amorphous form of InGaZnO₄, O atom (bonded to 3 In; 1.56 Å from the defect) at an O vacancy holding two H (charge +2; as one H on metal and a hydroxyl; the missing O was bonded to 1 In, 1 Ga and 1 Zn; nearest metals Zn at 1.9 Å, Ga at 2.0 Å, In at 2.5 Å, Ga at 2.7 Å and Ga at 3.1 Å)
functional: r2SCAN
remark: such values missed their lab check; a learned potential made the glass; the sign means little, as η is near 1
quadrupole coupling C_Q of ¹⁷O: -1.53 MHz
field-gradient asymmetry η: 0.93